DFT results

crystal  symmetry  method  density of states within about 0.2 eV of the Fermi level [states/eV per atom]
Ti4Fe  I4/m  r2SCAN+rVV10  1.201